First-principles data

CuNi2Te4 (space group Fd-3m) by DFT (r2SCAN) -> mean net atomic charge of Cu from Bader analysis 0.15 e, mean net atomic charge of Ni from Bader analysis 0.13 e, mean net atomic charge of Te from Bader analysis -0.11 e
KCu4Sb2 (space group R-3m) by DFT (r2SCAN) -> wavelength of the reflectance dip 610 nm, reflectivity at the dip wavelength 33 %
ScZr4Zn (space group C2/c) by DFT (r2SCAN) -> formation energy from the elements -0.03 eV atom⁻¹
Mn3FeNb8O24 (space group P2) by r2SCAN+U -> m_h* along a 34 m₀
Ce4ReBr5 (space group C2/m) by hybrid DFT (HSE06) -> maximum absolute local magnetic moment on Ce (atomic-sphere integration) 1.03 Bohr magnetons, maximum absolute local magnetic moment on Re (atomic-sphere integration) 0.13 Bohr magnetons
Cs4SnGeS6 (space group Cm) by r2SCAN+rVV10 -> shear modulus G 7.0 GPa, modulus of elasticity in tension 18.6 GPa, Poisson's ratio ν 0.32, ρ_calc 3.67 g cm⁻³, bulk modulus 17.0 GPa, Ranganathan–Ostoja-Starzewski anisotropy index 3.2
Rb2NbCl5F (space group I4mm) by hybrid DFT (HSE06) -> calculated band-gap energy 2.08 eV
Sr2Nb2O7 (space group Cmc21) by DFT (r2SCAN) -> mean net atomic charge of Sr from Bader analysis 1.66 e, mean net atomic charge of Nb from Bader analysis 2.83 e, mean net atomic charge of O from Bader analysis -1.28 e
Ca2CuSi (space group Amm2) by DFT (r2SCAN) -> Cu-site V_zz -6.93 ×10²¹ V/m², EFG asymmetry (Cu) 0.42, Cu NQCC (absolute value) 36.9 MHz, highest pure quadrupole resonance frequency of copper 19.0 MHz, Si-site V_zz 2.63 ×10²¹ V/m², EFG asymmetry (Si) 0.28
Li6Ir2Ga (space group R-3m) by DFT (r2SCAN) -> Li-site V_zz 0.19 ×10²¹ V/m², EFG asymmetry (Li) 0.10, Li NQCC (absolute value) 0.180 MHz, highest pure quadrupole resonance frequency of lithium 0.090 MHz, Ga-site V_zz -15.1 ×10²¹ V/m², EFG asymmetry (Ga) 0.00
Sc3Ir4Al (space group Pmmm) by DFT (r2SCAN) -> shear modulus G 95.8 GPa, modulus of elasticity in tension 247 GPa, Poisson's ratio ν 0.29, ρ_calc 12.3 g cm⁻³, bulk modulus 194 GPa, Ranganathan–Ostoja-Starzewski anisotropy index 0.05
Y2Ga (space group Pnma) by DFT (r2SCAN) -> shortest Y–Ga bond length 2.93 Å
U2Pt2In (space group P4/mbm) by DFT (r2SCAN) -> worst-axis resistivity scaling figure of merit ρ_0 × λ 27.8 ×10⁻¹⁶ Ω m²
SrRuIn4 (space group Cmcm) by DFT (r2SCAN) -> interband imaginary permittivity ε″ at 3 eV 10, interband imaginary permittivity ε″ at 5 eV 5.5
Y3AlSe2 (space group Immm) by r2SCAN+rVV10 -> reflectivity (450 nm) 37 %, reflectivity (550 nm) 41 %, reflectivity (633 nm) 43 %, reflectivity (650 nm) 44 %
AuSCl5 (space group P21/c) by r2SCAN with spin–orbit coupling -> spin-orbit-induced spin splitting in the valence band 0.00 meV, α (VB spin splitting) 0.00 eV Å, spin splitting Δ_CB 0.00 meV, SOC-induced spin-splitting parameter α (conduction band) 0.00 eV Å
C12H14O6 (space group C2221) by r2SCAN+rVV10 shifted to the HSE06 gap -> long-wavelength index of refraction 1.68, clamped-ion dielectric permittivity ε(∞) 2.81, n(589 nm) 1.70, birefringence Δn at long wavelengths 0.068, Δn at 589 nm 0.073, Abbe number (ν_d) 33
La3RuAu (space group Pnma) by DFT (r2SCAN) -> calculated band-gap energy 0.00 eV
Ti3C2N (space group Immm) by DFT (r2SCAN) -> Fermi-level density of states 0.25 per eV per atom
La3Pd2Al9 (space group Immm) by DFT (r2SCAN) -> worst-axis resistivity scaling figure of merit ρ_0 × λ 44.3 ×10⁻¹⁶ Ω m²
Y2Mg17Ru4 (space group I-42m), Mössbauer signal from 99Ru nuclei by DFT (r2SCAN) -> Ru Mössbauer isomer shift with respect to ruthenium metal -0.26 mm/s, Mössbauer quadrupole coupling of ruthenium 0.90 mm/s, Ru-site V_zz 11.7 ×10²¹ V/m², EFG asymmetry (Ru) 0.12
La3NpO7 (space group P-1) by hybrid DFT (HSE06) -> calculated smallest valence-to-conduction band separation at the same k-point 3.19 eV
Ca2MgNi16 (space group R3m) by DFT (r2SCAN) -> Mg-site V_zz 1.15 ×10²¹ V/m², EFG asymmetry (Mg) 0.00, Mg NQCC (absolute value) 5.55 MHz, highest pure quadrupole resonance frequency of magnesium 1.67 MHz
Mg2Ir2Ga (space group Immm) by DFT (r2SCAN) -> average QTAIM atomic volume of Mg 5.8 Å3, average QTAIM atomic volume of Ir 28.8 Å3, average QTAIM atomic volume of Ga 14.9 Å3
Cs2KNaTe2 (space group Ibam) by r2SCAN+rVV10 -> volume 42.9 Å³/atom
CaTiIr2Ga (space group I-4m2) by DFT (r2SCAN) -> Ca-site V_zz 3.11 ×10²¹ V/m², EFG asymmetry (Ca) 0.00, Ca NQCC (absolute value) 3.07 MHz, highest pure quadrupole resonance frequency of calcium 0.658 MHz, Ti-site V_zz 0.99 ×10²¹ V/m², EFG asymmetry (Ti) 0.00
K3MgIn3Br8 (space group R-3m) by r2SCAN+rVV10 shifted to the HSE06 gap -> threshold energy for direct absorption of 1 per micrometer 3.70 eV, calculated energy difference ΔE (absorption onset minus band gap) 0.08 eV, threshold energy for direct absorption of 10 per micrometer 4.05 eV, 589 nm absorption coefficient due to k-conserving transitions 0.00 per μm, ideal PCE at 0.5 μm absorber thickness (direct transitions only) 0.6 %
BaMnP2Se8 (space group P-3) by r2SCAN+rVV10 -> K_0 35 GPa
Sr3Al3Ge2 (space group Cmcm) by DFT (r2SCAN) -> K_0 45 GPa
LaIn2 (space group Imma) by DFT (r2SCAN) -> La-site V_zz 1.27 ×10²¹ V/m², EFG asymmetry (La) 0.61, La NQCC (absolute value) 6.32 MHz, highest pure quadrupole resonance frequency of lanthanum 1.30 MHz, In-site V_zz 7.46 ×10²¹ V/m², EFG asymmetry (In) 0.29
Ca2ScWO6 (space group P21/c) by hybrid DFT (HSE06) -> calculated smallest valence-to-conduction band separation at the same k-point 1.19 eV
CaZrCu4Al2 (space group P-6m2) by DFT (r2SCAN) -> worst-axis resistivity scaling figure of merit ρ_0 × λ 39.2 ×10⁻¹⁶ Ω m²